compound, system, method, remark, "ε(+1/0) − E_VBM, Si0.25Ge0.75 [eV]"
interstitial H near the interface of SiO2 on relaxed Si0.25Ge0.75(001), "8.6 Å inside Si0.25Ge0.75 from interface 1, neighbours 1 Ge + 1 Si (charge +1) and 1 Si (charge -1)", DFT-r2SCAN, one site in one model; a metastable level in HSE06; the same calculation in HSE06 missed its lab check, 0.35